## MnPt2Li in Fm-3m
PBEsol results
remark: not the ground state
formation energy: -0.41 eV per atom

## VCu3 in Pm-3m
WC results
formation energy: 0.25 eV per atom